Calculated properties

Pt4B in R-3m was studied in vdW-DF3-opt2, where its density of states within about 0.2 eV of the Fermi level equals 0.653 states/eV per atom.
Within PET-OMat-S (machine-learned potential), a neutral vacancy on the hafnium sublattice (6-fold site) in Hf<sub>5</sub>IrGa<sub>2</sub> in Fmmm (32-atom host supercell, chemical potentials taken from the elemental phases) is found to have a formation energy of 2.35 eV.